tungsten silicide (WSi2) in No. 139, random substitution of silicon by tungsten, 3.2 defects per 100 lattice sites, i.e. 5% of the Si sublattice by GGA-PBEsol → minimum interatomic distance r_min for W-W pairs 2.41 Å, closest W···Si contact 2.45 Å, minimum interatomic distance r_min for Si-Si pairs 2.51 Å
tantalum heminitride (Ta2N) in No. 164, random substitution of tantalum by tungsten, 3.0 defects per 100 lattice sites, i.e. 5% of the Ta sublattice by GGA-PBEsol → minimum interatomic distance r_min for W-W pairs 2.98 Å, closest W···N contact 2.14 Å, closest W···Ta contact 2.90 Å, minimum interatomic distance r_min for N-N pairs 3.02 Å, closest N···Ta contact 2.12 Å, minimum interatomic distance r_min for Ta-Ta pairs 2.91 Å